Calculated properties

formula	symmetry	case	functional	longest I–neighbour distance in the first coordination sphere [Å]	volumetric strain [%]
monoclinic BrI	P2₁/c, monoclinic	under an applied pressure of 3 GPa	rVV10	2.962	-12.65